DFT results

InAlP2 (P-4m2) containing 1.4×10²¹ Cd atoms/cm³ in place of 12.5% of the Al atoms, ordered alloy host, periodically repeated neutral impurities of -42m point symmetry, r2SCAN lattice of the dopant-free host
functional: r2SCAN
remark: not checked against measurements
⟨dNN⟩ around Cd: 2.538 Å
Cd displacement from the substitutional site: 0.00 Å
mean undoped-host bond length at the substitution site: 2.389 Å

Cd-substituted Si3Ge (P-4m2, 2.08% of Si atoms replaced, dopant density 7.5×10²⁰ cm⁻³), ordered alloy, periodic neutral dopants, site beside 2 Si and 2 Ge, undoped r2SCAN lattice, site symmetry mm2
functional: r2SCAN
remark: not checked against measurements; another form is close in energy, and other methods may prefer it
⟨dNN⟩ around Cd: 2.539 Å
minimum nearest-neighbor bond length d_min of Cd: 2.504 Å
maximum nearest-neighbor (NN) distance d_max of Cd: 2.574 Å
Cd displacement from the substitutional site: 0.07 Å
mean undoped-host bond length at the substitution site: 2.379 Å
average linear lattice strain if the cell were allowed to relax: 0.249 %